Computed values

## La2NiPd3Ga4 in P-4m2
r2SCAN results
average partial charge on lanthanum by Bader partitioning: 1.59 e
average partial charge on nickel by Bader partitioning: -0.50 e
average partial charge on palladium by Bader partitioning: -1.02 e
average partial charge on gallium by Bader partitioning: 0.09 e

## AgCu(SeO4)2 in P-1
r2SCAN+U results
average partial charge on silver by Bader partitioning: 1.17 e
average partial charge on copper by Bader partitioning: 1.36 e
average partial charge on selenium by Bader partitioning: 2.97 e
average partial charge on oxygen by Bader partitioning: -1.06 e

## Pd2AuZn4 in I4/mmm
r2SCAN results
average partial charge on palladium by Bader partitioning: -0.56 e
average partial charge on gold by Bader partitioning: -0.73 e
average partial charge on zinc by Bader partitioning: 0.46 e

## Sc5AsSe5 in C2/m
r2SCAN results
average partial charge on scandium by Bader partitioning: 1.70 e
average partial charge on arsenic by Bader partitioning: -1.81 e
average partial charge on selenium by Bader partitioning: -1.34 e

## Ba3WO6 in P1
r2SCAN results
average partial charge on barium by Bader partitioning: 1.58 e
average partial charge on tungsten by Bader partitioning: 3.11 e
average partial charge on oxygen by Bader partitioning: -1.31 e

## Mg3Pd5Ag in P63/mcm
r2SCAN results
average partial charge on magnesium by Bader partitioning: 1.59 e
average partial charge on palladium by Bader partitioning: -0.91 e
average partial charge on silver by Bader partitioning: -0.25 e

## Ca2NbMoO6 in P21/c
r2SCAN+U results
average partial charge on calcium by Bader partitioning: 1.60 e
average partial charge on niobium by Bader partitioning: 2.83 e
average partial charge on molybdenum by Bader partitioning: 1.99 e
average partial charge on oxygen by Bader partitioning: -1.34 e

## In2GaBi in P4/mmm
r2SCAN+rVV10 results
average partial charge on indium by Bader partitioning: 0.17 e
average partial charge on gallium by Bader partitioning: -0.15 e
average partial charge on bismuth by Bader partitioning: -0.18 e

## MgIrGe2 in Cmcm
r2SCAN results
average partial charge on magnesium by Bader partitioning: 1.62 e
average partial charge on iridium by Bader partitioning: -1.64 e
average partial charge on germanium by Bader partitioning: 0.01 e

## Sr2Cu2ZrS5 in C2/m
r2SCAN results
average partial charge on strontium by Bader partitioning: 1.55 e
average partial charge on copper by Bader partitioning: 0.47 e
average partial charge on zirconium by Bader partitioning: 2.15 e
average partial charge on sulfur by Bader partitioning: -1.24 e

## Cs2K2HgAs2 in R-3m
r2SCAN+rVV10 results
average partial charge on cesium by Bader partitioning: 0.68 e
average partial charge on potassium by Bader partitioning: 0.77 e
average partial charge on mercury by Bader partitioning: -0.42 e
average partial charge on arsenic by Bader partitioning: -1.24 e

## InSb3(PO4)6 in Pc
r2SCAN results
average partial charge on indium by Bader partitioning: 2.18 e
average partial charge on antimony by Bader partitioning: 3.30 e
average partial charge on phosphorus by Bader partitioning: 3.91 e
average partial charge on oxygen by Bader partitioning: -1.48 e

## Sm2Ru3Si5 in P4/mnc
r2SCAN results
average partial charge on samarium by Bader partitioning: 1.51 e
average partial charge on ruthenium by Bader partitioning: -0.96 e
average partial charge on silicon by Bader partitioning: -0.02 e

## KBa2ReN4 in P21
r2SCAN results
average partial charge on potassium by Bader partitioning: 0.79 e
average partial charge on barium by Bader partitioning: 1.46 e
average partial charge on rhenium by Bader partitioning: 2.17 e
average partial charge on nitrogen by Bader partitioning: -1.47 e

## Lu3Rh9Sn3Si2 in P-62m
r2SCAN results
average partial charge on lutetium by Bader partitioning: 1.71 e
average partial charge on rhodium by Bader partitioning: -0.91 e
average partial charge on tin by Bader partitioning: 0.53 e
average partial charge on silicon by Bader partitioning: 0.71 e

## Sr2IrZn3 in Fmmm
r2SCAN results
average partial charge on strontium by Bader partitioning: 1.36 e
average partial charge on iridium by Bader partitioning: -1.58 e
average partial charge on zinc by Bader partitioning: -0.38 e

## Ni2InTe3 in P-3m1
r2SCAN+rVV10 results
average partial charge on nickel by Bader partitioning: -0.05 e
average partial charge on indium by Bader partitioning: 0.55 e
average partial charge on tellurium by Bader partitioning: -0.15 e

## Ag2AuZn7 in Cm
r2SCAN results
average partial charge on silver by Bader partitioning: -0.31 e
average partial charge on gold by Bader partitioning: -0.86 e
average partial charge on zinc by Bader partitioning: 0.21 e

## CrRh5Pt2 in I4/mmm
r2SCAN results
average partial charge on chromium by Bader partitioning: 1.04 e
average partial charge on rhodium by Bader partitioning: -0.12 e
average partial charge on platinum by Bader partitioning: -0.23 e

## La4RhIrAu2 in P2/m
r2SCAN results
average partial charge on lanthanum by Bader partitioning: 1.45 e
average partial charge on rhodium by Bader partitioning: -1.62 e
average partial charge on iridium by Bader partitioning: -1.81 e
average partial charge on gold by Bader partitioning: -1.19 e

## Pd5SnAs in P4/mmm
r2SCAN results
average partial charge on palladium by Bader partitioning: -0.19 e
average partial charge on tin by Bader partitioning: 0.82 e
average partial charge on arsenic by Bader partitioning: 0.14 e

## Lu3Cu4Ge4 in Immm
r2SCAN results
average partial charge on lutetium by Bader partitioning: 1.63 e
average partial charge on copper by Bader partitioning: -0.25 e
average partial charge on germanium by Bader partitioning: -0.97 e

## LaCuGa5 in P4/mmm
r2SCAN results
average partial charge on lanthanum by Bader partitioning: 1.25 e
average partial charge on copper by Bader partitioning: -0.38 e
average partial charge on gallium by Bader partitioning: -0.17 e

## KMnP in P4/nmm
r2SCAN results
average partial charge on potassium by Bader partitioning: 0.74 e
average partial charge on manganese by Bader partitioning: 0.86 e
average partial charge on phosphorus by Bader partitioning: -1.59 e